DFT results

Q: What does DFT (r2SCAN) give for hcp Cd (space group P63/mmc) (+3% shear strain between [0001] and [11-20])?
A: The wavenumber of the lowest-lying optical phonon at the Brillouin zone centre (negative if imaginary) is 35.60 cm⁻¹.